formula; system; method; remark; shortest H_ads–Hf_surf bond distance [Å]; largest adsorption-induced change in B-H bond length [Å]
B2H6 adsorbed on amorphous HfO2 with 6.7 F per nm²; coverage 0.84 per nm², intact; r2SCAN+rVV10; "one small patch, and a learned potential made the glass; the surface is metastable, as it has a lower form"; 2.38; 0.013